Compound  Symmetry  Case  Theory  Remark  Result
Ca2MnSbO6  C2/m, #12  neutral O vacancy (3-fold site), 40-atom supercell, elemental reference states  r2SCAN  not the ground state  defect formation energy 3.6 eV
TiGaF5  C2/c, #15  neutral Ga-on-Ti antisite defect, periodic cell with 28 atoms  PBEsol  -  mean outward displacement of first-shell atoms from the defect site 0.038 Å; maximum host-atom displacement 0.555 Å